First-principles data

Within r2SCAN on r2SCAN+rVV10 geometries, an O atom (in C6H15HfO3; bonded to H and Hf; accepting an H bond from O) of the adsorbed product of the step O-Hf(OiPr)3* + H2O → O-Hf(OH)(OiPr)2* + iPrOH (earlier: Hf(OiPr)4 monomer binds at O-H and loses OiPr as iPrOH) on α-cristobalite SiO2(101) with 4.9 single silanols per nm² (coverage 0.61 per nm²) (remark: the product may have lower forms) is found to have a Bader effective charge of oxygen in the ground state of -1.30 e, a final-state partial charge on O from Bader analysis, including the charge of the core hole of -0.84 e and an adsorbate's uptake of Bader electrons in response to core ionisation (overstates the charge transfer) of 0.15.
Within r2SCAN on r2SCAN+rVV10 geometries, a surface O atom (bonded to H, Ga and In; 0.1 Å below the adsorbate-free surface's top heavy atom) beside reacted hexafluoroacetylacetone (enol) (split into C5HF6O2 (on In and Zn) and H (on O)) on clean a-InGaZnO4 slab (at a coverage of 0.86/nm²) (remark: one small patch, and a learned potential made the glass; other products may be lower) is found to have a Bader effective charge of oxygen in the ground state of -1.25 e and a final-state partial charge on O from Bader analysis, including the charge of the core hole of -0.78 e.
An O atom (bonded to H and S) of intact adsorbed MeSO3H on adsorbate-free Mo (110) facet (at a coverage of 0.89/nm²) was studied in r2SCAN on r2SCAN+rVV10 geometries (remark: at best metastable, as a reacted form is lower), where its Bader effective charge of oxygen in the ground state equals -1.32 e, its final-state partial charge on O from Bader analysis, including the charge of the core hole equals -0.85 e and its adsorbate's uptake of Bader electrons in response to core ionisation (overstates the charge transfer) equals 0.75.
A surface O atom (bonded to Al, and to Ta of the adsorbate; 0.5 Å above the adsorbate-free surface's top heavy atom) beside intact adsorbed TaCl5 on a-Al2O3 (7.2 F/nm²) (at a coverage of 0.90/nm²) was studied in r2SCAN on r2SCAN+rVV10 geometries (remark: one small patch, and a learned potential made the glass; the surface is metastable, as it has a lower form; a bond of the surface opens), where its Bader effective charge of oxygen in the ground state equals -1.28 e and its final-state partial charge on O from Bader analysis, including the charge of the core hole equals -0.78 e.
A surface O atom (bonded to H and 2 Ta; 1.8 Å below the surface's top heavy atom; one of 2 alike) of amorphous Ta2O5 with 4.7 OH per nm² was studied in r2SCAN on r2SCAN+rVV10 geometries (remark: one small patch, and a learned potential made the glass; the surface is metastable, as it has a lower form), where its Bader effective charge of oxygen in the ground state equals -1.26 e and its final-state partial charge on O from Bader analysis, including the charge of the core hole equals -0.81 e.
An O atom (in C3CoNO4; bonded to N, and to Si of the surface) of reacted Co(CO)3(NO) (inserted into a surface Si-Si bond) on H-covered Si(100)-p(2×1) with all dimers doubly occupied (one H per dimer Si) (at a coverage of 0.85/nm²) was studied in r2SCAN on r2SCAN+rVV10 geometries (remark: other products may be lower), where its Bader effective charge of oxygen in the ground state equals -1.03 e.
An oxygen vacancy (VO) in cubic Y2O3 (defect charge of 0) was studied in r²SCAN (remark: leaves out electrons in basins with no nucleus), where its avg. Bader charge (2 O sites, 3.7 Å from defect center) equals -1.47 e, its Bader charge of one O atom 3.9 Å from the defect center equals -1.47 e and its avg. Bader charge (2 O sites, 4.6 Å from defect center) equals -1.46 e.
Within r2SCAN on r2SCAN+rVV10 geometries, a surface O atom (bonded to H and Hf, and to Mo of the adsorbate; 0.1 Å below the adsorbate-free surface's top heavy atom) beside intact adsorbed MoO2Cl2 on amorphous HfO2 with 6.7 OH groups/nm² (at a coverage of 0.84/nm²) (remark: one small patch, and a learned potential made the glass) is found to have a Bader effective charge of oxygen in the ground state of -1.28 e and a final-state partial charge on O from Bader analysis, including the charge of the core hole of -0.86 e.